{"formula": "the aqueous reaction H2O2 + ZrF3(NH2) → NH3 + ZrF3(OOH)", "case": "undissociated molecules at 1 mol/L in pure water, no explicit solvent", "xc": "ωB97M-V/SMD//B3LYP-D4", "remark": "checked against only a few measurements", "free energy of reaction ΔGr (T = 25 °C) [kJ mol⁻¹]": -74.3, "electronic energy difference ΔEel (products minus reactants) [kJ mol⁻¹]": -81.5}